DFT results

Task: estimate the r²SCAN result for a Ga atom (bonded to 4 O; 2.35 Å from the defect) at interstitial H (charge +1; as a hydroxyl; nearest metals Ga at 2.3 Å, Ga at 2.6 Å, In at 2.7 Å, Ga at 2.9 Å and Ga at 3.1 Å) in low-density a-InGaZnO4 (ρ = 4.75 g/cm³) (remark: not checked against measurements; a learned potential made the glass; includes a lasting rearrangement of the glass; without the cell's charged background, about 0.2 eV higher per unit of positive charge; with the core hole its sign may differ).
Answer: initial-state Ga 1s binding-energy shift (relative to its element's mean in the defect-free film) 0.42 eV and initial-state Ga 1s binding-energy shift (relative to the same atom without the defect) 0.30 eV

Task: estimate the r²SCAN result for a Ga atom (with a share of the trapped electrons; neighbours O at 1.86, 1.89 and 1.90 Å; nearest metal In at 2.69 Å; 1.5 Å from the defect) at an O vacancy (charge 0; the missing O was bonded to 1 In, 1 Ga and 1 Zn; nearest metals Ga at 1.5 Å, In at 1.7 Å, Zn at 2.3 Å, In at 3.2 Å and Zn at 3.4 Å) in amorphous In-Ga-Zn oxide (In:Ga:Zn = 4:2:3) (remark: not checked against measurements; a learned potential made the glass; with the core hole its sign may differ).
Answer: initial-state Ga 1s binding-energy shift (relative to its element's mean in the defect-free film) 0.45 eV and initial-state Ga 1s binding-energy shift (relative to the same atom without the defect) 0.38 eV

Task: estimate the r²SCAN result for a Ga atom (neighbours O at 1.92, 1.98, 1.99 and 2.02 Å; H at 1.61 Å; nearest metal Ga at 2.90 Å; 1.61 Å from the defect) at an O vacancy holding one H (charge -1; as H on metal; the missing O was bonded to 3 Ga; nearest metals Ga at 1.9 Å, Ga at 2.0 Å, Ga at 2.6 Å, Ga at 3.2 Å and Ga at 3.4 Å) in amorphous In-Ga oxide (In:Ga = 1:5) (remark: not checked against measurements; a learned potential made the glass; metals trap two of the electrons, and in HSE06 such forms are almost never as stable as charge +1; without the cell's charged background, about 0.2 eV higher per unit of positive charge; with the core hole its sign may differ).
Answer: initial-state Ga 1s binding-energy shift (relative to its element's mean in the defect-free film) -0.14 eV and initial-state Ga 1s binding-energy shift (relative to the same atom without the defect) -0.08 eV

Task: estimate the r²SCAN result for a Ga atom (bonded to 4 O; 3.50 Å from the defect) at interstitial H (charge -1; as H on metal; nearest metals In at 1.9 Å, In at 2.1 Å, In at 2.9 Å, In at 3.0 Å and Zn at 3.4 Å) in amorphous InGaZnO_x (In/Ga/Zn molar ratio 4/1/1) (remark: not checked against measurements; a learned potential made the glass; usually not the lowest form at this charge; without the cell's charged background, about 0.2 eV higher per unit of positive charge; with the core hole its sign may differ).
Answer: initial-state Ga 1s binding-energy shift (relative to its element's mean in the defect-free film) -0.21 eV and initial-state Ga 1s binding-energy shift (relative to the same atom without the defect) -0.09 eV

Task: estimate the r²SCAN result for a Ga atom (with a share of the trapped electrons; neighbours O at 1.85, 1.91 and 1.99 Å; nearest metal Zn at 2.33 Å; 3.67 Å from the defect) at interstitial H (charge -1; as a hydroxyl; nearest metals Ga at 2.5 Å, Zn at 2.5 Å, Ga at 2.6 Å, In at 3.0 Å and Zn at 3.4 Å) in amorphous InGaZnO_x (In/Ga/Zn molar ratio 1/3/2) (remark: not checked against measurements; a learned potential made the glass; metals trap two of the electrons, and in HSE06 such forms are almost never as stable as charge +1; without the cell's charged background, about 0.2 eV higher per unit of positive charge; with the core hole its sign may differ).
Answer: initial-state Ga 1s binding-energy shift (relative to its element's mean in the defect-free film) -0.50 eV and initial-state Ga 1s binding-energy shift (relative to the same atom without the defect) -0.75 eV

Q: What does r²SCAN give for a Ga atom (bonded to 6 O; 3.85 Å from the defect) at an O vacancy (charge 0; the missing O was bonded to 4 Ga; nearest metals Ga at 1.4 Å, Ga at 2.0 Å, Ga at 2.1 Å, Ga at 2.2 Å and Ga at 3.4 Å) in Ga2O3 in the amorphous phase (remark: not checked against measurements; a learned potential made the glass; with the core hole its sign may differ)?
A: The initial-state Ga 1s binding-energy shift (relative to its element's mean in the defect-free film) is 0.33 eV and the initial-state Ga 1s binding-energy shift (relative to the same atom without the defect) is 0.02 eV.

Task: estimate the r²SCAN result for a Ga atom (bonded to 4 O; 3.09 Å from the defect) at interstitial H (charge -1; as H on metal; nearest metals In at 1.8 Å, Ga at 2.1 Å, Ga at 3.1 Å, Ga at 3.4 Å and Ga at 3.7 Å) in amorphous In-Ga oxide (In:Ga = 1:2) (remark: not checked against measurements; a learned potential made the glass; usually not the lowest form at this charge; without the cell's charged background, about 0.2 eV higher per unit of positive charge; with the core hole its sign may differ).
Answer: initial-state Ga 1s binding-energy shift (relative to its element's mean in the defect-free film) -0.05 eV and initial-state Ga 1s binding-energy shift (relative to the same atom without the defect) -0.12 eV

Task: estimate the r²SCAN result for a Ga atom (bonded to 4 O; 2.52 Å from the defect) at interstitial H (charge -1; as a hydroxyl; nearest metals Ga at 2.5 Å, Ga at 2.6 Å, Ga at 2.9 Å, Ga at 3.0 Å and Zn at 3.2 Å) in amorphous InGaZnO_x (In/Ga/Zn molar ratio 1/2/1) (remark: not checked against measurements; a learned potential made the glass; metals trap two of the electrons, and in HSE06 such forms are almost never as stable as charge +1; without the cell's charged background, about 0.2 eV higher per unit of positive charge; with the core hole its sign may differ).
Answer: initial-state Ga 1s binding-energy shift (relative to its element's mean in the defect-free film) 0.13 eV and initial-state Ga 1s binding-energy shift (relative to the same atom without the defect) 0.22 eV